DFT results

We ran r2SCAN meta-GGA on orthorhombic Mg₃PdPt (#63) and found that its lightness in the CIE L*a*b* color space is 85, its a* (CIELAB colour) is 2, its yellowness (b*) is 13 and its CIELAB chroma is 13.
We ran r2SCAN meta-GGA on Ba2InSn7 (P-4m2) and found that its lightness in the CIE L*a*b* color space is 83, its a* (CIELAB colour) is 0.00, its yellowness (b*) is -2 and its CIELAB chroma is 2.
We ran r2SCAN meta-GGA on Ca2Al3Si4 (Cmc21) and found that its lightness in the CIE L*a*b* color space is 84, its a* (CIELAB colour) is -1, its yellowness (b*) is 0.00 and its CIELAB chroma is 1.
We ran r2SCAN+rVV10 on tetragonal Sr₂La₄Bi₃O₂ (#139) and found that its lightness in the CIE L*a*b* color space is 63, its a* (CIELAB colour) is -4, its yellowness (b*) is -9 and its CIELAB chroma is 10.
We ran r2SCAN+rVV10 on monoclinic La₅GeS₅ (#12) and found that its lightness in the CIE L*a*b* color space is 51, its a* (CIELAB colour) is 3, its yellowness (b*) is -4 and its CIELAB chroma is 5.
When hexagonal Sr₂PdAuP₂ (#187) is calculated with r2SCAN meta-GGA, the lightness in the CIE L*a*b* color space is 68, the a* (CIELAB colour) is -8, the yellowness (b*) is -2 and the CIELAB chroma is 8.
When cubic Co₄RhIr (#216) is calculated with r2SCAN meta-GGA, the lightness in the CIE L*a*b* color space is 81, the a* (CIELAB colour) is 5, the yellowness (b*) is 9 and the CIELAB chroma is 10.
When SrCu6Ge2 (P4/mmm) is calculated with r2SCAN meta-GGA, the lightness in the CIE L*a*b* color space is 82, the a* (CIELAB colour) is -3, the yellowness (b*) is 5 and the CIELAB chroma is 6.
We ran r2SCAN meta-GGA on Sr2PtCu3Ga4 (P-4m2) and found that its lightness in the CIE L*a*b* color space is 87, its a* (CIELAB colour) is 1, its yellowness (b*) is 7 and its CIELAB chroma is 7.
We ran r2SCAN+rVV10 on AuGe2Se2 (C2/m) and found that its lightness in the CIE L*a*b* color space is 71, its a* (CIELAB colour) is 2, its yellowness (b*) is 1 and its CIELAB chroma is 2.
When Ba2YRhO6 (Fm-3m) is calculated with r2SCAN meta-GGA, the lightness in the CIE L*a*b* color space is 44, the a* (CIELAB colour) is 26, the yellowness (b*) is 9 and the CIELAB chroma is 28.
We ran r2SCAN meta-GGA on hexagonal Ti₂BiN (#194) and found that its lightness in the CIE L*a*b* color space is 78, its a* (CIELAB colour) is 5, its yellowness (b*) is 0.00 and its CIELAB chroma is 5.
We ran r2SCAN meta-GGA on tetragonal La₂Zn₅Si₃ (#115) and found that its lightness in the CIE L*a*b* color space is 84, its a* (CIELAB colour) is 1, its yellowness (b*) is 1 and its CIELAB chroma is 1.
We ran r2SCAN meta-GGA on tetragonal Nb₅MoSb₂ (#115) and found that its lightness in the CIE L*a*b* color space is 82, its a* (CIELAB colour) is -2, its yellowness (b*) is 3 and its CIELAB chroma is 4.
We ran r2SCAN meta-GGA on hexagonal Hf₂PdZn₃ (#191) and found that its lightness in the CIE L*a*b* color space is 78, its a* (CIELAB colour) is -1, its yellowness (b*) is 3 and its CIELAB chroma is 4.
We ran r2SCAN meta-GGA on tetragonal BaAu₄Ge₃ (#123) and found that its lightness in the CIE L*a*b* color space is 78, its a* (CIELAB colour) is 1, its yellowness (b*) is -2 and its CIELAB chroma is 2.